DFT results

According to LAK on r2SCAN geometries, an O atom (bonded to 2 In and 1 Zn at 1.93 to 2.27 Å) in a-InGaZnO₄ at a low density of 4.75 g/cm³ (pristine, quenched model 1) (remark: such values missed their lab check; a learned potential made the glass) has a ¹⁷O quadrupole coupling C_Q (eQV_zz/h) of -4.70 MHz.

According to r²SCAN, an O atom (bonded to 1 Ga and 2 Zn at 1.79 to 1.97 Å) in amorphous oxide with a metal composition of In:Ga:Zn = 1:3:2 (pristine, quenched model 7) (remark: such values missed their lab check; a learned potential made the glass) has a ¹⁷O quadrupole coupling C_Q (eQV_zz/h) of 5.26 MHz and an EFG asymmetry parameter η of 0.24.